Calculated properties

- the gas-phase abstraction Cu(P(CH3)3)Cp + Cl → Cu(P(CH2)(CH3)2)Cp + HCl: r²SCAN-D4//ωB97X-D3(BJ) (remark: the same calculation in ωB97M-V missed its lab check on activation energies; the saddle lies below the separated products) activation enthalpy at 298 K relative to the separated reactants on the doublet surface -86.4 kJ mol⁻¹
- protonolysis reaction TaBr₂I₃(g) + HI(g) → TaBrI₄(g) + HBr(g): CCSD(T)//ωB97X-D3(BJ) (remark: the same calculation in ωB97M-V missed its lab check on activation energies; its basis overbinds saddles with such heavy atoms, so the barrier is probably too low) 298 K activation enthalpy for the singlet channel measured from the separated-reactant asymptote 19.1 kJ mol⁻¹
- the gas-phase oxidative addition Ir(CH2CHCH2)(CO)2 + H2O → IrH(CH2CHCH2)(OH)(CO)2: r²SCAN-D4//ωB97X-D3(BJ) (remark: the same calculation in ωB97M-V missed its lab check on activation energies) 298 K activation enthalpy for the singlet channel measured from the separated-reactant asymptote 118.5 kJ mol⁻¹
- SiBr₄ + AlI₃ → SiBr₃I + AlBrI₂ (gas-phase ligand exchange): PW6B95-D3(BJ)//ωB97X-D3(BJ) (remark: not checked against measurements) 298 K activation enthalpy for the singlet channel measured from the separated-reactant asymptote 53.4 kJ mol⁻¹
- gas-phase abstraction reaction of B(CH₃)₃ with CF₃ to give B(CH₂)(CH₃)₂ and CHF₃: PBE0-D3(BJ)//ωB97X-D3(BJ) (remark: the same calculation in ωB97M-V missed its lab check on activation energies) activation enthalpy at 298 K relative to the separated reactants on the doublet surface 16.0 kJ mol⁻¹
- gas-phase oxygen transfer Ir(C2H4)(acac) + N2O → IrO(C2H4)(acac) + N2, acac: acetylacetonate: r²SCAN-D4//ωB97X-D3(BJ) (remark: the same calculation in ωB97M-V missed its lab check on activation energies; spin-contaminated; strong spin-orbit coupling is left out; a far lower saddle may exist) 298 K activation enthalpy for the singlet channel measured from the separated-reactant asymptote -41.1 kJ mol⁻¹
- gas-phase addition Mo((CH3)3CN)2Cl2 + HI → Mo((CH3)3CNH)((CH3)3CN)Cl2I: PBE0-D3(BJ)//ωB97X-D3(BJ) (remark: not checked against measurements) 298 K activation enthalpy for the singlet channel measured from the separated-reactant asymptote -7.3 kJ mol⁻¹
- the gas-phase protolysis Ir(hfac)(CO)2 + HCl → IrCl(CO)2 + Hhfac, Hhfac: hexafluoroacetylacetone (enol), hfac: hexafluoroacetylacetonate: ωB97M-V//ωB97X-D3(BJ) (remark: this method missed its lab check on activation energies; the saddle lies below the separated products) 298 K activation enthalpy for the singlet channel measured from the separated-reactant asymptote 73.1 kJ mol⁻¹
- the gas-phase protolysis AlH(CH3)2 + (CH3)3CNH2 → Al((CH3)3CNH)(CH3)2 + H2: r²SCAN-D4//ωB97X-D3(BJ) (remark: the same calculation in ωB97M-V missed its lab check on activation energies) 298 K activation enthalpy for the singlet channel measured from the separated-reactant asymptote -21.1 kJ mol⁻¹
- GaH₂(CH₃) + AlH₃ → GaH₃ + AlH₂(CH₃) (gas-phase ligand exchange): PW6B95-D3(BJ)//ωB97X-D3(BJ) (remark: not checked against measurements; the saddle lies below the separated products) 298 K activation enthalpy for the singlet channel measured from the separated-reactant asymptote -48.7 kJ mol⁻¹
- protonolysis reaction AlF₃(g) + PH₃(g) → Al(PH₂)F₂(g) + HF(g): ωB97M-V//ωB97X-D3(BJ) (remark: this method missed its lab check on activation energies; the saddle lies below the separated products) 298 K activation enthalpy for the singlet channel measured from the separated-reactant asymptote 90.1 kJ mol⁻¹
- gas-phase protolytic ligand exchange between RhF₆ and CH₃CH(CH₃)OH forming Rh(CH₃CH(CH₃)O)F₅ and HF: PW6B95-D3(BJ)//ωB97X-D3(BJ) (remark: the same calculation in ωB97M-V missed its lab check on activation energies; spin-contaminated; part of the path wasn't followed, so the barrier may be higher) activation enthalpy at 298 K relative to the separated reactants on the doublet surface 19.0 kJ mol⁻¹
- gas-phase reaction SiH2(NEt2)2 + HF → SiH2F(NEt2) + HNEt2: r²SCAN-D4//PBE0-D3(BJ) (remark: not checked against measurements; the reactants first form a complex; the barrier from the reactants' complex may be much higher) enthalpy of activation, ΔH‡, at T = 298 K for a single step, with separated reactants as the zero of enthalpy -12.6 kJ mol⁻¹
- gas-phase ligand-exchange reaction Hf(N(CH₃)₂)4 + SiH₂I₂ → Hf(N(CH₃)₂)3I + SiH₂IN(CH₃)₂: PW6B95-D3(BJ)//ωB97X-D3(BJ) (remark: not checked against measurements) 298 K activation enthalpy for the singlet channel measured from the separated-reactant asymptote -31.0 kJ mol⁻¹
- protonolysis reaction Al(CH₃O)(CH₃)Cl(g) + CH₃OH(g) → Al(CH₃O)₂Cl(g) + CH₄(g): PW6B95-D3(BJ)//ωB97X-D3(BJ) (remark: the same calculation in ωB97M-V missed its lab check on activation energies) 298 K activation enthalpy for the singlet channel measured from the separated-reactant asymptote -12.1 kJ mol⁻¹
- gas-phase protolysis MgCp2 + N2H4 → Mg(NH2NH)Cp + CpH: r²SCAN-D4//ωB97X-D3(BJ) (remark: the same calculation in ωB97M-V missed its lab check on activation energies; the saddle lies below the separated products) 298 K activation enthalpy for the singlet channel measured from the separated-reactant asymptote 49.5 kJ mol⁻¹
- gas-phase protolytic ligand exchange between MoI₄ and CH₃CH(CH₃)OH forming Mo(CH₃CH(CH₃)O)I3 and HI: ωB97M-V//ωB97X-D3(BJ) (remark: this method missed its lab check on activation energies) enthalpy barrier at 298 K with respect to the free reactants on the triplet potential energy surface 11.3 kJ mol⁻¹
- formation of CrO₂(SiClF₂)Cl from CrO₂Cl₂ and SiF₂ via gas-phase insertion: CCSD(T)//ωB97X-D3(BJ) (remark: the same calculation in ωB97M-V missed its lab check on activation energies; its basis overbinds saddles with such heavy atoms, so the barrier is probably too low) 298 K activation enthalpy for the singlet channel measured from the separated-reactant asymptote 14.3 kJ mol⁻¹
- silylation channel of the gas-phase SiH₂I₂ + SiH₂Cl₂ reaction leading to SiH₂ISiHCl₂ + HI: PBE0-D3(BJ)//ωB97X-D3(BJ) (remark: not checked against measurements) 298 K activation enthalpy for the singlet channel measured from the separated-reactant asymptote 184.6 kJ mol⁻¹
- gas-phase abstraction reaction of ReCl₅ with CH₃ to give ReCl₄ and CH₃Cl: PBE0-D3(BJ)//ωB97X-D3(BJ) (remark: the same calculation in ωB97M-V missed its lab check on activation energies; strong spin-orbit coupling is left out) ΔH_act at 298 K (quartet PES, separated reactants as zero) -4.9 kJ mol⁻¹
- gas-phase protolysis MgCp2 + HI → MgCpI + CpH: r²SCAN-D4//ωB97X-D3(BJ) (remark: the same calculation in ωB97M-V missed its lab check on activation energies) 298 K activation enthalpy for the singlet channel measured from the separated-reactant asymptote 16.2 kJ mol⁻¹
- protonolysis reaction NbCl₄I(g) + HI(g) → NbCl₃I₂(g) + HCl(g): r²SCAN-D4//ωB97X-D3(BJ) (remark: the same calculation in ωB97M-V missed its lab check on activation energies) 298 K activation enthalpy for the singlet channel measured from the separated-reactant asymptote 15.9 kJ mol⁻¹
- gas-phase ligand exchange MoO₂Br₂ + CH₃C(O)OH → MoO₂(CH₃C(O)O)Br + HBr: r²SCAN-D4//ωB97X-D3(BJ) (remark: the same calculation in ωB97M-V missed its lab check on activation energies) 298 K activation enthalpy for the singlet channel measured from the separated-reactant asymptote 22.8 kJ mol⁻¹
- formation of RhH(PH₂)Cl(PF₃) from RhCl(PF₃) and PH₃ by gas-phase oxidative addition: ωB97M-V//ωB97X-D3(BJ) (remark: this method missed its lab check on activation energies) enthalpy barrier at 298 K with respect to the free reactants on the triplet potential energy surface -7.7 kJ mol⁻¹